First-principles data

Sr2GeO4 (strontium orthogermanate) (space group P2_1/m, No. 11) | DFT-HSE06 | theoretical smallest direct gap 5.349 eV